{"formula": "O vacancy capturing one H in amorphous In-Ta-O (In:Ta = 5:1)", "case": "at E_F = E_CBM, against ½O2 and ½H2", "xc": "HSE06", "remark": "a learned potential made the glass; not checked against measurements; single trapped electrons weren't searched, and may be lower in hybrids", "standard deviation of the formation energy over sites, charge state +1 [eV]": 0.52}
{"formula": "amorphous Ga-Zn oxide (Ga:Zn = 1:1)", "case": "O atom (bonded to 2 Ga and 1 Zn; 2.71 Å from the defect) at an O vacancy holding one H (charge -1; as H on metal; the missing O was bonded to 2 Ga and 1 Zn; nearest metals Ga at 1.2 Å, Ga at 1.7 Å, Zn at 2.7 Å, Ga at 3.5 Å and Zn at 3.6 Å)", "xc": "HSE06 on r2SCAN geometries", "remark": "such values missed their lab check; a learned potential made the glass; metals trap two of the electrons", "¹⁷O quadrupolar coupling constant C_Q [MHz]": 5.66}
{"formula": "zinc-blende InP", "sg": "F-43m", "case": "Mg_{In} defect, global-minimum configuration found for each charge state", "xc": "r2SCAN", "relaxation volume at charge -1, Fermi level at the top of the valence band [Å^3]": -3.2, "defect relaxation volume in charge state -1 at E_F = E_CBM [Å^3]": -16.9, "slope of defect formation energy vs. (001) biaxial tensile strain, charge state -1, Fermi level at VBM [meV/%]": 12, "strain coefficient of the formation energy for uniaxial stress along [110], tension positive, charge state q = -1, E_F = VBM [meV/%]": 6}
{"formula": "N2 adsorbed on the Rh(111) surface with 1.9 preadsorbed acetylacetonate ligands per nm²", "case": "1.57 nm² cell, acac: acetylacetonate", "xc": "rev-vdW-DF2", "remark": "this method missed its lab check on clean surfaces", "adsorption energy ΔE_ads (exothermic negative) [eV]": -0.68}
{"formula": "Ce-substituted HfO2 with the tetragonal P42/nmc structure and an Ce cation fraction of 12.5%", "case": "in-plane cell vectors of the polar phase's (001) plane scaled by -2% biaxial strain, own orientation of lowest energy, one special quasi-random Hf28Ce4O64 cell", "xc": "PBEsol", "remark": "the same calculation in r2SCAN+rVV10 missed its lab check; the tetragonal cell is distorted, and is tetragonal only on average; the cell is held, and may deform if free", "average clamped static dielectric constant": 30.8, "out-of-plane static permittivity at constant strain, with the four-fold axis perpendicular to the film": 21.3, "smallest principal value of ε_r^S (static)": 21.3, "middle principal static relative permittivity at fixed strain": 34.4, "largest principal static dielectric constant at fixed strain": 36.7}
{"formula": "α-quartz SiO2", "sg": "P3221", "case": "Sn on Si's site next to interstitial Cu, charge +2, spin 1/2, about C1 symmetry, nucleus: O with 2 Si at 1.65 to 1.67 Å and 1 Cu at 2.22 Å, 2.22 Å from the atom with the most spin", "xc": "r2SCAN on HSE06 geometries", "Voronoi spin population of the atom [electrons]": 0.043}
{"formula": "non-crystalline In-Ga oxide of metal composition In:Ga = 1:5", "case": "O atom (bonded to 3 Ga at 1.85 to 1.98 Å), pristine, quenched model 8", "xc": "HSE06 on r2SCAN geometries", "remark": "such values missed their lab check; a learned potential made the glass", "¹⁷O quadrupolar coupling constant C_Q [MHz]": 5.42}
{"formula": "amorphous Ga2O3", "case": "O atom (bonded to 3 Ga at 1.83 to 2.07 Å), pristine, quenched model 7", "xc": "HSE06 on r2SCAN geometries", "remark": "such values missed their lab check; a learned potential made the glass", "¹⁷O quadrupolar coupling constant C_Q [MHz]": 5.47}
{"formula": "Si2Zr", "sg": "Cmcm", "case": "Li diffusion via vacancies, Si-site substitution with a V_Si partner, c < a < b setting", "xc": "PBEsol on r2SCAN geometries", "remark": "not checked against measurements", "solute–vacancy binding enthalpy at 0 K (positive when the pair is bound) [eV]": -0.22}
{"formula": "HfZrO4", "sg": "Pc", "case": "La on Zr's site next to W on Hf's site, polar orthorhombic phase, Hf and Zr in alternate (001) planes, charge -2, spin 3/2, about C1 symmetry", "xc": "PBEsol on HSE06 geometries", "net spin magnetization summed over all Hf sites [electrons]": 0.09, "net spin magnetization summed over all La sites [electrons]": 0.02, "net spin magnetization summed over all O sites [electrons]": 0.75, "net spin magnetization summed over all W sites [electrons]": 1.93, "net spin magnetization summed over all Zr sites [electrons]": 0.21}
{"formula": "CH3NC(CH2)N adsorbed on Al/Cu-terminated θ-CuAl2(101)", "xc": "rev-vdW-DF2", "net atoms-in-molecules (AIM) charge of the adsorbate [e]": -2.38, "work function change upon adsorption at one adsorbate per 1.41 nm² [eV]": -0.34, "largest harmonic frequency of the adsorbed species [cm⁻¹]": 3163}
{"formula": "Ga vacancy near the Si3N4 interface on both polar faces of Al0.25Ga0.75N", "case": "3.9 Å into the Al0.25Ga0.75N from interface 2, the N face, (000-1), of Al0.25Ga0.75N against Si3N4, at a site bonded to 4 N, Fermi level at the VBM of Al0.25Ga0.75N, against α-Ga", "xc": "r2SCAN", "remark": "one site in one model; not checked against measurements", "formation energy of the +1 charge state [eV]": 6.57, "formation energy of the 0 charge state [eV]": 7.18}